The recoil ejection of O from the surface of aminated monoclinic HfO2(001), with 3.8 bridging NH2 and 3.8 bridging OH per nm² (kick along the outward normal to the O atom, which has 3 O-Hf bonds to the surface and lies 2.63 Å below the highest atom, 1.06 nm² cell at 0 K) was studied in r2SCAN, where its ⟨d(O-Hf)⟩ to the surface before the kick equals 2.11 angstrom, its net atomic charge from Bader analysis of the O atom about to be kicked equals -1.31 e and its average Bader charge on the bonded Hf neighbours prior to recoil equals 2.60 e.